Computed values

Ni2Pt9CuZn3Al (Pmmm, No. 47), (001) surface plane by r²SCAN -> surface energy 1.77 J/m2
Y5Ag2Bi (I4/mcm, No. 140) by GGA-PBEsol -> magnetic moment 0.00 μB/atom
MgAl2Si2As2 (R-3m, No. 166) by HSE06+D3 -> formation energy -0.33 eV/atom
K12Ir4O17 (Pmm2, No. 25) by r²SCAN -> theoretical least direct gap 0.52 eV
Bi2O2(C4O4) (C2/m, No. 12) by r2SCAN+rVV10 -> magnetic moment 0.00 μB/atom
Nd2Rh2Al (Immm, No. 71) by r²SCAN -> density 8.06 g/cm³, energy above competing phases 7 meV/atom, states at Fermi level 0.54 per eV per atom
mercury (P4/mmm, No. 123), (001) surface plane, slab: large by r²SCAN -> adsorption energy of O by r2SCAN 2.38 eV
Ba2ZnTeO6 (Fm-3m, No. 225) by r2SCAN+rVV10 -> volume 13.4 Å³/atom
Ga(OH)2Cl (P2_1/c, No. 14) by derived from HSE06, and from the study of self-trapping (r2SCAN+rVV10, with the carrier's self-interaction removed), with any spin-orbit correction -> theoretical band gap, with any spin-orbit shift, less the depth of the self-trapped hole's level 2.64 eV
Y4Hg3F18 (I-43m, No. 217) by r²SCAN -> shear modulus 25 GPa, Young's modulus 68 GPa
SrSb(HTeO6)(OH)F (P2_1/c, No. 14) by HSE -> theoretical band gap 4.29 eV
ZrMo3Te6I2 (P63/mmc) by r2SCAN+rVV10 -> formation energy -0.36 eV/atom